Relaxed structures from a DFT study of the ligand transfer F* + HCl → Cl* + HF, which hands Cl to a top Zn atom (originally bonded to 4 F and 1 O) on fluorinated wurtzite ZnO(10-10), with 11.9 F per nm²

They can include metastable forms and reference structures, such as a clean host or a free molecule. Learned potentials proposed many of the starting structures, and made any amorphous part.

A slab (ClF32HO48Zn64), relaxed in r2SCAN+rVV10 with the first 72 atoms held:
146
Lattice="12.232 0 0 -5.4269 10.9622 0 0 0 27.5" pbc="T T F"
F 7.604 2.604 6
F 3.189 5.344 6
F -1.225 8.085 6
F 6.592 10.825 6
F 5.708 0.108 6.566
F 1.293 2.848 6.566
F 9.11 5.589 6.566
F 4.696 8.329 6.566
Zn 0.763 1.065 7.164
Zn 8.58 3.806 7.164
Zn 4.166 6.546 7.164
Zn -0.249 9.287 7.164
Zn 6.806 1.475 7.353
Zn 2.391 4.216 7.353
Zn -2.023 6.957 7.353
Zn 5.794 9.697 7.353
O 2.419 0.333 7.753
O 10.237 3.073 7.753
O 5.822 5.814 7.753
O 1.407 8.554 7.753
F 8.484 0.379 7.923
F 4.069 3.119 7.923
F -0.345 5.86 7.923
F 7.472 8.6 7.923
O 11.643 0.29 8.563
Zn 10.093 1.431 8.645
O 7.228 3.031 8.563
Zn 5.678 4.171 8.645
O 2.813 5.771 8.563
Zn 1.264 6.912 8.645
O -1.601 8.512 8.563
Zn -3.151 9.652 8.645
Zn 3.641 1.34 8.679
Zn -0.774 4.081 8.679
Zn 7.043 6.822 8.679
Zn 2.629 9.562 8.679
F 5.519 0.695 8.988
F 1.105 3.436 8.988
F 8.922 6.176 8.988
F 4.507 8.917 8.988
Zn 12.2 0.006 10.413
Zn 7.785 2.747 10.413
Zn 3.371 5.487 10.413
Zn -1.044 8.228 10.413
O 9.46 1.704 10.505
O 5.045 4.444 10.505
O 0.63 7.185 10.505
O -3.784 9.925 10.505
O 3.331 1.725 10.573
O -1.083 4.466 10.573
O 6.734 7.206 10.573
O 2.319 9.947 10.573
Zn 6.114 0.017 10.766
Zn 1.699 2.757 10.766
Zn -2.716 5.498 10.766
Zn 5.102 8.238 10.766
Zn 9.171 0.023 11.44
Zn 10.832 2.724 11.447
Zn 4.756 2.763 11.44
Zn 0.342 5.504 11.44
Zn 6.417 5.465 11.447
Zn -4.073 8.244 11.44
Zn 2.002 8.205 11.447
Zn -2.412 10.946 11.447
O 0.27 1.677 11.48
O 6.446 1.766 11.519
O 8.087 4.417 11.48
O 2.031 4.507 11.519
O -2.384 7.247 11.519
O 3.673 7.158 11.48
O -0.742 9.898 11.48
O 5.433 9.988 11.519
O 2.487 0.289 13.347
O 8.661 0.392 13.306
Zn 0.798 1.308 13.338
O 10.296 3.038 13.342
O 4.251 3.133 13.314
Zn 8.609 4.068 13.347
O 5.884 5.774 13.342
O -0.152 5.876 13.307
Zn 4.197 6.803 13.35
O 1.47 8.515 13.341
O 7.653 8.612 13.311
Zn -0.213 9.551 13.35
Zn 6.982 1.413 13.376
Zn 2.571 4.156 13.381
Zn -1.832 6.892 13.372
Zn 5.973 9.626 13.375
Zn -0.492 4.121 14.033
Zn 7.316 6.86 14.048
Zn 2.901 9.6 14.045
Zn 3.909 1.384 14.06
O 5.547 0.346 14.213
O 1.13 3.064 14.18
O 8.955 5.826 14.196
O 4.537 8.561 14.21
O 11.677 0.327 14.338
O 7.252 3.081 14.336
O -1.564 8.555 14.336
Zn 10.003 1.365 14.411
Zn 5.573 4.119 14.433
O 2.866 5.81 14.355
Zn 1.185 6.845 14.433
Zn -3.24 9.584 14.426
F 3.304 2.083 15.839
F -1.083 4.829 15.803
F 6.702 7.486 15.84
F 2.305 10.268 15.824
Zn 1.393 2.685 16.078
Zn 9.271 5.45 16.086
Zn 4.82 8.172 16.101
Zn 0.432 10.937 16.109
Zn 0.074 0.038 16.192
Zn 7.908 2.791 16.18
Zn -0.922 8.286 16.191
O 9.447 1.642 16.26
O 5.031 4.416 16.298
Zn 3.429 5.519 16.256
O 0.628 7.156 16.274
O -3.803 9.861 16.274
F 1.691 4.535 16.679
F 6.278 1.757 16.876
F -2.543 7.219 16.878
F 5.269 9.941 16.881
O 8.071 4.446 17.04
O -0.786 9.941 17.05
O 0.231 1.682 17.08
O 3.609 7.199 17.078
Zn 9.031 0.095 17.461
Zn 4.596 2.846 17.453
Zn 0.124 5.591 17.461
Zn 8.025 8.313 17.476
Zn 6.428 5.207 17.584
Zn 10.797 2.406 17.66
Zn 1.963 7.936 17.684
Zn -2.435 10.647 17.67
F -0.991 4.197 18.221
F 3.588 1.441 18.274
F 6.929 6.955 18.276
F 2.499 9.729 18.262
F 3.265 4.399 18.724
F 9.83 1.207 18.827
F -3.389 9.429 18.831
F 5.594 3.955 18.878
H 4.151 4.397 19.104
Cl 0.75 6.84 19.274

A slab (ClF32HO48Zn64), relaxed in r2SCAN+rVV10 with the first 72 atoms held:
146
Lattice="12.232 0 0 -5.4269 10.9622 0 0 0 27.5" pbc="T T F"
F 7.604 2.604 6
F 3.189 5.344 6
F -1.225 8.085 6
F 6.592 10.825 6
F 5.708 0.108 6.566
F 1.293 2.848 6.566
F 9.11 5.589 6.566
F 4.696 8.329 6.566
Zn 0.763 1.065 7.164
Zn 8.58 3.806 7.164
Zn 4.166 6.546 7.164
Zn -0.249 9.287 7.164
Zn 6.806 1.475 7.353
Zn 2.391 4.216 7.353
Zn -2.023 6.957 7.353
Zn 5.794 9.697 7.353
O 2.419 0.333 7.753
O 10.237 3.073 7.753
O 5.822 5.814 7.753
O 1.407 8.554 7.753
F 8.484 0.379 7.923
F 4.069 3.119 7.923
F -0.345 5.86 7.923
F 7.472 8.6 7.923
O 11.643 0.29 8.563
Zn 10.093 1.431 8.645
O 7.228 3.031 8.563
Zn 5.678 4.171 8.645
O 2.813 5.771 8.563
Zn 1.264 6.912 8.645
O -1.601 8.512 8.563
Zn -3.151 9.652 8.645
Zn 3.641 1.34 8.679
Zn -0.774 4.081 8.679
Zn 7.043 6.822 8.679
Zn 2.629 9.562 8.679
F 5.519 0.695 8.988
F 1.105 3.436 8.988
F 8.922 6.176 8.988
F 4.507 8.917 8.988
Zn 12.2 0.006 10.413
Zn 7.785 2.747 10.413
Zn 3.371 5.487 10.413
Zn -1.044 8.228 10.413
O 9.46 1.704 10.505
O 5.045 4.444 10.505
O 0.63 7.185 10.505
O -3.784 9.925 10.505
O 3.331 1.725 10.573
O -1.083 4.466 10.573
O 6.734 7.206 10.573
O 2.319 9.947 10.573
Zn 6.114 0.017 10.766
Zn 1.699 2.757 10.766
Zn -2.716 5.498 10.766
Zn 5.102 8.238 10.766
Zn 9.171 0.023 11.44
Zn 10.832 2.724 11.447
Zn 4.756 2.763 11.44
Zn 0.342 5.504 11.44
Zn 6.417 5.465 11.447
Zn -4.073 8.244 11.44
Zn 2.002 8.205 11.447
Zn -2.412 10.946 11.447
O 0.27 1.677 11.48
O 6.446 1.766 11.519
O 8.087 4.417 11.48
O 2.031 4.507 11.519
O -2.384 7.247 11.519
O 3.673 7.158 11.48
O -0.742 9.898 11.48
O 5.433 9.988 11.519
O 8.66 0.4 13.31
O 4.239 3.1 13.321
O 10.303 3.05 13.343
Zn 8.618 4.085 13.349
O 5.869 5.751 13.313
O -0.163 5.868 13.309
Zn 4.214 6.81 13.347
O 1.47 8.529 13.338
O 7.611 8.559 13.286
Zn -0.208 9.567 13.344
O 2.484 0.28 13.361
Zn 0.8 1.328 13.353
Zn 6.986 1.427 13.376
Zn 2.587 4.159 13.372
Zn -1.841 6.89 13.37
Zn 5.984 9.65 13.383
Zn 2.928 9.597 14.029
Zn 3.883 1.381 14.125
Zn -0.477 4.107 14.051
Zn 7.275 6.845 14.09
O 5.546 0.355 14.226
O 1.167 3.079 14.227
O 8.951 5.845 14.214
O 4.557 8.56 14.211
O 11.677 0.352 14.336
O 7.26 3.092 14.335
O 2.854 5.822 14.337
O -1.561 8.567 14.331
Zn 10.008 1.375 14.422
Zn 5.57 4.115 14.413
Zn 1.181 6.852 14.399
Zn -3.277 9.547 14.385
F -1.087 4.797 15.826
F 2.347 10.202 15.831
F 6.45 7.03 15.881
F 3.363 2.014 15.972
Zn 1.483 2.713 16.124
Zn 9.264 5.484 16.1
Zn 4.839 8.21 16.115
O -4.097 9.56 16.101
Zn 0.495 10.96 16.085
Zn 0.129 0.031 16.215
Zn 7.921 2.859 16.184
O 5.004 4.423 16.248
Zn 3.468 5.585 16.21
Zn -0.941 8.297 16.159
O 9.443 1.687 16.266
O 0.623 7.139 16.251
F 6.346 1.753 16.897
F 1.838 4.515 16.913
F 5.228 9.976 16.891
O 0.235 1.707 17.023
F -2.437 7.195 16.967
O 8.049 4.504 17.061
O 3.555 7.259 17.056
O -0.531 9.848 17.137
Zn 0.146 5.616 17.42
Zn 9.047 0.148 17.479
Zn 4.742 2.932 17.51
Zn 6.411 5.355 17.549
Zn 10.827 2.447 17.63
Zn 1.924 8.081 17.566
Zn -4.084 8.379 17.554
F -0.866 4.215 18.257
F 7.067 7.055 18.341
F 2.464 9.823 18.294
F 3.956 1.509 18.54
Zn -1.639 10.573 18.464
F 9.89 1.253 18.83
F 5.466 4.191 18.8
F -3.165 9.526 18.843
Cl 0.676 7.053 19.265
H -0.164 8.885 19.818
F -0.543 9.722 20.068

A slab (ClF31O48Zn64), relaxed in r2SCAN+rVV10 with the first 72 atoms held:
144
Lattice="12.232 0 0 -5.4269 10.9622 0 0 0 27.5" pbc="T T F"
F 7.604 2.604 6
F 3.189 5.344 6
F -1.225 8.085 6
F 6.592 10.825 6
F 5.708 0.108 6.566
F 1.293 2.848 6.566
F 9.11 5.589 6.566
F 4.696 8.329 6.566
Zn 0.763 1.065 7.164
Zn 8.58 3.806 7.164
Zn 4.166 6.546 7.164
Zn -0.249 9.287 7.164
Zn 6.806 1.475 7.353
Zn 2.391 4.216 7.353
Zn -2.023 6.957 7.353
Zn 5.794 9.697 7.353
O 2.419 0.333 7.753
O 10.237 3.073 7.753
O 5.822 5.814 7.753
O 1.407 8.554 7.753
F 8.484 0.379 7.923
F 4.069 3.119 7.923
F -0.345 5.86 7.923
F 7.472 8.6 7.923
O 11.643 0.29 8.563
Zn 10.093 1.431 8.645
O 7.228 3.031 8.563
Zn 5.678 4.171 8.645
O 2.813 5.771 8.563
Zn 1.264 6.912 8.645
O -1.601 8.512 8.563
Zn -3.151 9.652 8.645
Zn 3.641 1.34 8.679
Zn -0.774 4.081 8.679
Zn 7.043 6.822 8.679
Zn 2.629 9.562 8.679
F 5.519 0.695 8.988
F 1.105 3.436 8.988
F 8.922 6.176 8.988
F 4.507 8.917 8.988
Zn 12.2 0.006 10.413
Zn 7.785 2.747 10.413
Zn 3.371 5.487 10.413
Zn -1.044 8.228 10.413
O 9.46 1.704 10.505
O 5.045 4.444 10.505
O 0.63 7.185 10.505
O -3.784 9.925 10.505
O 3.331 1.725 10.573
O -1.083 4.466 10.573
O 6.734 7.206 10.573
O 2.319 9.947 10.573
Zn 6.114 0.017 10.766
Zn 1.699 2.757 10.766
Zn -2.716 5.498 10.766
Zn 5.102 8.238 10.766
Zn 9.171 0.023 11.44
Zn 10.832 2.724 11.447
Zn 4.756 2.763 11.44
Zn 0.342 5.504 11.44
Zn 6.417 5.465 11.447
Zn -4.073 8.244 11.44
Zn 2.002 8.205 11.447
Zn -2.412 10.946 11.447
O 0.27 1.677 11.48
O 6.446 1.766 11.519
O 8.087 4.417 11.48
O 2.031 4.507 11.519
O -2.384 7.247 11.519
O 3.673 7.158 11.48
O -0.742 9.898 11.48
O 5.433 9.988 11.519
O 2.482 0.291 13.344
O 8.664 0.39 13.306
Zn 0.799 1.325 13.347
O 10.298 3.038 13.343
O 4.249 3.13 13.308
Zn 8.611 4.068 13.348
O 5.884 5.775 13.342
O -0.162 5.873 13.306
Zn 4.199 6.806 13.347
O 1.469 8.516 13.34
O 7.656 8.61 13.31
Zn -0.215 9.548 13.349
Zn 6.986 1.41 13.375
Zn 2.571 4.15 13.376
Zn -1.842 6.891 13.376
Zn 5.978 9.628 13.375
Zn -0.499 4.121 14.046
Zn 2.904 9.598 14.045
Zn 3.914 1.379 14.05
Zn 7.317 6.858 14.051
O 5.55 0.341 14.209
O 1.134 3.08 14.211
O 8.954 5.821 14.21
O 4.54 8.561 14.209
O 11.677 0.333 14.334
O 7.257 3.076 14.335
O 2.845 5.815 14.335
O -1.559 8.551 14.344
Zn 10 1.367 14.416
Zn 5.579 4.111 14.426
Zn 1.168 6.852 14.425
Zn -3.238 9.584 14.425
F 3.319 2.054 15.829
F -1.082 4.825 15.821
F 6.716 7.521 15.831
F 2.303 10.262 15.823
Zn 1.435 2.702 16.106
Zn 9.254 5.445 16.108
Zn 4.838 8.184 16.105
Zn 0.427 10.93 16.104
Zn 0.085 0.049 16.186
Zn 7.895 2.801 16.189
Zn 3.464 5.545 16.194
Zn -0.919 8.275 16.203
O 9.438 1.652 16.262
O 5.012 4.402 16.27
O 0.63 7.13 16.281
O -3.8 9.865 16.272
F 6.277 1.743 16.879
F 1.839 4.485 16.881
F -2.543 7.215 16.882
F 5.271 9.957 16.877
O 0.233 1.698 17.063
O 8.03 4.457 17.052
O 3.615 7.202 17.061
O -0.785 9.936 17.056
Zn 9.027 0.1 17.459
Zn 4.607 2.837 17.471
Zn 0.156 5.568 17.467
Zn 8.019 8.309 17.475
Zn 10.799 2.405 17.656
Zn 6.376 5.178 17.657
Zn 1.975 7.933 17.683
Zn -2.441 10.648 17.662
F -0.965 4.188 18.233
F 3.51 1.472 18.258
F 6.911 6.955 18.262
F 2.502 9.726 18.259
F 9.838 1.204 18.825
F 5.419 3.961 18.821
F -3.386 9.422 18.825
Cl 0.815 6.801 19.285
